Calculated properties

We ran WC on IrRh3P8 (P1) (remark: doubtful: it includes the strain energy of another functional's geometry) and found that its energy relative to the composition-weighted average of RhP₂ and IrP₂ in their P21/c forms is -0.580 meV per atom.